Simulation summary

Task: estimate the DFT-PBEsol result for GaFe₃ [I4/mmm].
Answer: B0 204 GPa

Task: estimate the DFT (LDA) result for a (100)-oriented CdMgSSe surface [Pmn2₁] (10.4 Å thick layer) (remark: doubtful: it includes the strain energy of another functional's geometry).
Answer: surface energy 0.51 J/m2

Task: estimate the vdW-DF3-opt2 result for BaPt2As2 [I4/mmm].
Answer: D(E) averaged from about 0.2 eV below to about 0.2 eV above EF 0.539 states/eV per atom

Q: What does EAM (force field) give for a (001)-oriented WTa₂ surface [I4/mmm] (9.8 Å thick layer)?
A: The surface energy is 2.45 J/m2.

Q: What does DFT-PBEsol give for indium at the mercury position in HgLi₂Br₄ [P4̄2m] (1 out of 4)?
A: The net spin magnetization integrated over the cell is 0.926 μB and the largest local spin magnetic moment μ_spin is 0.254 μB.

Q: What does PBEsol+DMFT give for InCr₂S₄ [I4₁/amd]?
A: The maximum PM-phase persistent d-shell moment is 3.252 μB and the largest instantaneous d-shell moment m_inst is 3.469 μB.

Task: estimate the EAM (force field) result for PtPd4Ni4 [I4/mmm].
Answer: volume 13.1 A^3/atom

Q: What does DFT-PBEsol give for neutral antisite platinum on the copper sublattice in CuPt₃ [Cmmm] (supercell of 32 atoms, under copper-rich conditions)?
A: The defect formation energy is 0.77 eV.